SevenNet-l3i5 (machine-learned potential) predicts that Ga2Al2N3As [Pmm2] (remark: doubtful: it relaxed to a cell whose proportions differ from the given one's by over 8%; without LO-TO splitting) has a highest zone-center phonon of 621 cm-1.